{"compound": "bare NiSi(010), in the setting Pnma, whose b is the shortest axis", "system": "C atom (bonded to 2 H, N and C; one of 2 alike) of intact adsorbed SiH3(NEt2), coverage 0.89 per nm²", "method": "RPBE ΔSCF on r²SCAN+rVV10 geometries", "remark": "not checked against measurements; the thin slab distorts; the surface is metastable, as it has a lower form", "core-level C 1s binding-energy shift (relative to C bonded to 2 H, N and C in gaseous SiH3(NEt2), after adding the adsorbate-free surface's work function) [eV]": -0.86}
{"compound": "OH-terminated α-cristobalite SiO₂(101) with 4.9 single Si-OH groups per nm²", "system": "band of the rock of CH3 bonded to Hf (the lower in wavenumber of 2 such; one mode per cell) at the reacting site after the step O-H* + HfCp2Me2 → O-Hf(C5H5)2Me* + CH4, 1.6 nm² cell", "method": "GGA-PBEsol", "remark": "not checked against measurements; the product may have lower forms; less sure, as it couples to atoms that were held; rough, from few k-points", "infrared intensity (per cell, summed over both in-plane directions) [km/mol]": 5.2}
{"compound": "H-precovered 4H-SiC(0001̄) surface with bilayer steps, bare only where the reaction needs open sites", "system": "reaction SiH2Cl* + H* → SiH2* + HCl(g) (elimination from an adsorbed fragment; the group's Cl leaves with the other site's H, and its Si atom bonds to that site) at an atom of a step's edge and a top atom bonded to it (Si-SiH2Cl and C-H), 2.62 nm² cell", "method": "transition-state theory on r²SCAN+rVV10", "remark": "not checked against measurements; the products lie above the transition state", "log10 of the rate constant of crossing the barrier in s⁻¹ (1100 °C)": 2.6, "log10 of the rate constant of crossing the barrier in s⁻¹ (1350 °C)": 4.2, "log10 of the rate constant of crossing the barrier in s⁻¹ (1600 °C)": 5.4}
{"compound": "amorphous GaZnO_x (Ga/Zn = 5/1)", "system": "Ga atom (bonded to 5 O; 3.78 Å from the defect) at an O vacancy holding one H (charge -1; as H on metal; the missing O was bonded to 3 Ga; nearest metals Ga at 1.9 Å, Ga at 2.0 Å, Ga at 2.5 Å, Ga at 2.9 Å and Zn at 3.0 Å)", "method": "LAK on r²SCAN geometries", "remark": "such values missed their lab check; a learned potential made the glass; metals trap two of the electrons; includes a lasting rearrangement of the glass; the sign means little, as η is near 1", "quadrupole coupling C_Q of ⁷¹Ga [MHz]": 15.1}
{"compound": "reaction Mo(CH2CHCH2)Cp(CO)2* + H* → Mo(CH2CHCH2)(CO)2* + CpH* on Mo(111)", "method": "r²SCAN+rVV10//rev-vdW-DF2", "remark": "this method puts whole depositions too far uphill", "reaction energy (each species adsorbed separately) [eV]": -0.35}
{"compound": "Al4 As1 Sb3", "space_group": "P4̄3m, cubic", "system": "B atom occupying an As lattice site, an ordered alloy", "method": "DD-RSH-CAM", "remark": "spin-orbit coupling matters here, and is left out; may be too deep", "transition level above valence band (-1/-2) [eV]": 0.53, "transition level below conduction band (-1/-2) [eV]": 0.94}
{"compound": "C_i migration along the (101) twin boundary of C54-phase TiSi₂", "system": "with a the shortest axis and c the longest", "method": "r²SCAN", "remark": "not checked against measurements", "migration barrier (along [010]) [eV]": 2.24, "migration barrier (along [-101]) [eV]": 2.14, "migration barrier in the easiest direction minus the bulk's [eV]": 1.17, "migration barrier in the easiest direction minus the bulk's, plus the segregation energy [eV]": 0.12}
{"compound": "corundum (Al₂O₃)", "system": "defect pair of a Mg atom occupying an Al lattice site and an Y atom occupying an Al lattice site, charge 0, spin 1/2, about C1 symmetry", "method": "DD-PBE0 on HSE06 geometries", "net spin on all the Al atoms [electrons]": -0.02, "net spin on all the Mg atoms [electrons]": 0.00, "net spin on all the O atoms [electrons]": 1.01, "net spin on all the Y atoms [electrons]": 0.01}
{"compound": "SiH₂F₂(ads) → SiH₂F(ads) + F(ads) on the Pt(111) surface", "method": "r²SCAN+rVV10//rev-vdW-DF2", "remark": "the same calculation in rev-vdW-DF2 missed its lab check; it probably has a faster way to split; only an estimate, as no saddle converged; a reactant or product has no intact minimum", "energy of the transition state relative to the gas-phase reactant [eV]": 0.08}
{"compound": "one B atom on a free-standing trigonal-prismatic (1H) MoS₂ monolayer with one upper-plane S atom exchanged for O", "method": "RPBE-D3(0) on r²SCAN+rVV10 geometries", "remark": "barely checked against measurements; a lower state that displaces an atom of the sheet isn't counted", "binding energy (at its deepest site, against the free atom, positive if bound) [eV]": 2.98, "energy relative to an adatom on the pristine sheet (at its deepest site) [eV]": -0.23}
{"compound": "baddeleyite (ZrO₂)", "system": "C interstitial, net spin 1 μB at charge -1 and 0 μB at charge -2, in a metastable form at charge -2", "method": "DD-r²SCAN", "remark": "one charge is never the lowest (negative U)", "mass-weighted displacement ΔQ between the charge states (-1/-2) [amu^½ Å]": 2.20, "largest displacement of an atom between the charge states (-1/-2) [Å]": 0.15}
{"compound": "aluminum nitride (AlN)", "system": "defect pair of an O atom occupying a N lattice site and a Zr atom occupying an Al lattice site, charge -1, spin 1/2, about Cs symmetry, nucleus: Zr with 1 O at 2.11 Å and 4 N at 2.11 to 2.80 Å, part of the defect and with the most spin", "method": "DD-PBE0 on HSE06 geometries", "remark": "not checked against measurements", "quadrupole coupling eQVzz/h of ⁹¹Zr [MHz]": 26.0}
{"compound": "gallium nitride (GaN)", "system": "defect pair of a Mn atom occupying a Ga lattice site and a Si atom occupying a Ga lattice site, charge 0, Cs symmetry, local vibrational mode: the 4th highest of 8, mainly a stretch of N-Si", "method": "r²SCAN", "remark": "may lie within the host's longitudinal optical band", "isotope shift of the harmonic wavenumber (³⁰Si in place of ²⁸Si at the defect's Si) [cm-1]": -3.9}
{"compound": "bare GaAs(110)", "system": "N atom (bonded to 2 C and Ti; one of 2 alike) of intact adsorbed Ti(NMe2)4, coverage 0.74 per nm²", "method": "r²SCAN+rVV10", "shortest bond length N-C [Å]": 1.45, "longest bond length N-C [Å]": 1.46, "bond length N-Ti [Å]": 1.94, "height above the adsorbate-free surface's top heavy atom [Å]": 4.0}
{"compound": "rhombohedral YOF", "space_group": "R-3m", "system": "Ba on Y's site", "method": "r²SCAN with HSE06 band edges + a polaron self-interaction correction", "remark": "a charge may not be stable; such peaks were too low in GaN; this method missed its lab check on levels", "emission peak if radiative (electron capture at charge 0) [eV]": 3.89}
{"compound": "InAlP₂ (P-4m2) at a substitutional Cd doping level of 1.4×10²¹/cm³ (12.5% of Al positions)", "system": "ordered alloy, periodic array of neutral dopants, at the undoped r2SCAN lattice, no spin-orbit coupling", "method": "HSE06 on r²SCAN geometries", "remark": "not checked against measurements", "number of free holes per dopant": 1, "theoretical band gap of the undoped host [eV]": 2.266}
{"compound": "hafnium zirconium oxide (HfZrO₄)", "space_group": "Pc, monoclinic", "system": "defect pair of a F atom occupying an O lattice site and a Sc atom occupying a Hf lattice site, polar orthorhombic phase, Hf and Zr in alternate (001) planes, charge -1, spin 1/2, on the O site with 2 Hf and 1 Zr at a mean 2.11 Å, about C1 symmetry, nucleus: Zr with 6 O at 2.08 to 2.27 Å and 1 F at 2.34 Å, with the most spin", "method": "r²SCAN on HSE06 geometries", "net spin on the atom (in its Voronoi cell) [electrons]": 0.418}
{"compound": "W2C", "space_group": "P-31m", "system": "dissolved Os, rich limits set by the pure elements or spontaneous vacancies, ignoring other compounds", "method": "RPBE on r²SCAN geometries", "remark": "the same calculation in r2SCAN missed its lab check", "equilibrium activation energy of diffusion by W vacancies, from its most stable site (W-rich) [eV]": 3.86, "equilibrium activation energy of diffusion by W vacancies, from its most stable site (C-rich) [eV]": 3.81}
{"compound": "gaseous InH(OMe)", "system": "name: hydrido(methoxo)indium", "method": "binary-encounter-Bethe (BEB) theory on Hartree-Fock orbitals with an ωB97M-V threshold", "remark": "this method missed its lab check", "peak total electron-impact ionization cross section [Å²]": 8.94}
{"compound": "amorphous InGaZnO₄ with 6.9 OH/nm²", "system": "band of the bend of OH bonded to Si (one mode per cell) at the reacting site after the step O-SiH2(NEt2)* + H2O → O-SiH2(OH)* + HNEt2 (earlier: SiH2(NEt2)2 binds at O-H and loses NEt2 as HNEt2), 1.2 nm² cell", "method": "GGA-PBEsol", "remark": "such values missed their lab check in r2SCAN+rVV10; one small patch, and a learned potential made the glass; the product may have lower forms", "harmonic wavenumber [cm-1]": 1244}
{"compound": "bare TiN(100)", "system": "ordered monolayer of the thiol C6HF5S (R-SH → RS* + ½ H2, R = pentafluorophenyl), 2.8 molecules per nm², 1 per cell", "method": "rev-vdW-DF2", "remark": "not checked against measurements", "reaction energy per molecule (from the uncoated surface and the gas, negative if favourable) [eV]": -1.72, "reaction energy per area (from the uncoated surface and the gas, negative if favourable) [eV/nm²]": -4.8, "work function of the uncoated surface [eV]": 3.19}
{"compound": "gas-phase abstraction reaction of O atoms with Si(CH₃)₄ to give Si(CH₂)(CH₃)₃ and OH", "method": "transition-state theory with Eckart tunneling on ωB97M-V//ωB97X-D3(BJ)", "log10 of the rate constant in cm³ molecule⁻¹ s⁻¹ (100 °C, high-pressure limit)": -13.2, "log10 of the rate constant in cm³ molecule⁻¹ s⁻¹ (200 °C, high-pressure limit)": -12.8, "log10 of the rate constant in cm³ molecule⁻¹ s⁻¹ (300 °C, high-pressure limit)": -12.5, "log10 of the rate constant in cm³ molecule⁻¹ s⁻¹ (400 °C, high-pressure limit)": -12.2}
{"compound": "W", "space_group": "Pm3̄n, cubic", "system": "P interstitial, most stable site, P next to 5 W, P taken from PH3 with release of H2", "method": "r²SCAN", "remark": "not checked against measurements", "solution energy (without zero-point energy) [eV]": 3.99, "solution energy (with zero-point energy) [eV]": 3.83}
{"compound": "a free-standing (111) film of 6 cation layers cut from polar orthorhombic (Pca21) ZrO2", "system": "polar axis c, 1×2 cell, with 2 × (OH⁻ added on the positive face and H⁺ added on the negative face), doped with 1 Si for Zr per 92 Å² cell, dopants in the outermost cation layer at the polarization's negative face", "method": "r²SCAN on r²SCAN+rVV10 geometries", "remark": "the same calculation in r2SCAN+rVV10 missed its lab check", "segregation energy from the film's middle (negative if favorable) [eV per Si]": -1.547}
{"compound": "a-InGaZnO (In:Ga:Zn = 2:1:3)", "system": "O atom (bonded to 1 In, 1 Ga and 2 Zn; 2.35 Å from the defect) at an O vacancy holding one H (charge -1; as H on metal; the missing O was bonded to 3 In and 1 Zn; nearest metals In at 2.0 Å, In at 2.1 Å, Zn at 2.4 Å, Zn at 3.2 Å and Zn at 3.2 Å)", "method": "LAK on r²SCAN geometries", "remark": "such values missed their lab check; a learned potential made the glass; it may ionize in a larger cell; metals trap two of the electrons, and in HSE06 such forms are almost never as stable as charge +1; includes a lasting rearrangement of the glass", "quadrupole coupling C_Q of ¹⁷O [MHz]": -1.76}
{"compound": "vanadium nitride (VN)", "space_group": "P6̄m2, hexagonal", "system": "Mo interstitial", "method": "optB86b-vdW on r²SCAN geometries", "remark": "not checked against measurements; it pushes an atom of V off its site", "solution energy (against bulk Mo) [eV]": 10.36}
{"compound": "bixbyite In₂O₃ exposing an adsorbate-free (111) plane", "system": "surface In atom (bonded to 5 O, and to O of the adsorbate; 0.9 Å below the adsorbate-free surface's top heavy atom) beside intact adsorbed acetic acid, coverage 0.56 per nm²", "method": "PBEsol ΔSCF on r²SCAN+rVV10 geometries", "remark": "at best metastable, as a reacted form is lower", "core-level In 3d5/2 binding-energy shift (relative to the substrate's own line) [eV]": -0.20}
{"compound": "Si(001)-2×1 with the top layer replaced by Ge, clean elsewhere", "system": "loss peak (mostly the symmetric Si-H stretch of SiH2 bonded to two Ge) in the infrared difference spectrum (after less before, reacting groups only, field normal to the surface, 20 cm-1 line width) of the step SiH2* → SiH* + H* (bridging neighbouring atoms of two dimers in one row (Ge and Ge)), 2.4 nm² cell", "method": "r²SCAN+rVV10", "remark": "not checked against measurements; the product may have lower forms", "infrared intensity lost (per cell, as that of one line of the same height) [km/mol]": 30}
{"compound": "aminated m-HfO₂(001) with 3.8 bridging NH₂/nm² and 3.8 bridging OH/nm²", "system": "C atom (in C5HF6O2; bonded to H and 2 C) of reacted hexafluoroacetylacetone (enol) (split into C5HF6O2 (on Hf) and H (on O)), coverage 0.95 per nm²", "method": "HSE06 ΔSCF on r²SCAN+rVV10 geometries", "remark": "not checked against measurements; the surface is metastable, as it has a lower form; other products may be lower", "core-level C 1s binding-energy shift (relative to C bonded to H and 2 C in gaseous Hhfac) [eV]": -2.55}
{"compound": "SrTiO₃ (amorphous)", "system": "reaction Ti-O + NH3 → Ti-NH2 + H-O of one molecule with one Ti-O bond, lowest found in a search over such bonds", "method": "rev-vdW-DF2 on r²SCAN+rVV10 geometries", "remark": "the same calculation in r2SCAN+rVV10 missed its lab check on reaction energies; a learned potential made the glass; the search is unsure in glasses with a metal; the attacked bond doesn't fully break", "reaction energy (from the free gas and the empty glass, negative if favourable) [eV]": 0.16}
{"compound": "reaction H2* → 2 H* on Si-terminated IrSi(011) (axes b < a < c) precovered with 12.7 H per nm²", "system": "1.57 nm² cell", "method": "optB88-vdW//rev-vdW-DF2", "remark": "the same calculation in rev-vdW-DF2 missed its lab check on clean surfaces' barriers; DFT didn't follow the whole path", "activation barrier from the adsorbed reactant [eV]": 0.19, "reverse activation barrier from the separately adsorbed products [eV]": 0.48, "energy of the transition state relative to the gas-phase reactant [eV]": 0.11}
{"compound": "BaF₂(111)", "system": "reaction Ba* + F* + HCOOH(g) → Ba(HCOO)* + HF(g) at a top Ba atom (originally bonded to 7 F), 1.48 nm² cell", "method": "r²SCAN+rVV10", "remark": "not checked against measurements", "reaction energy of the ligand's uptake [eV]": 0.19}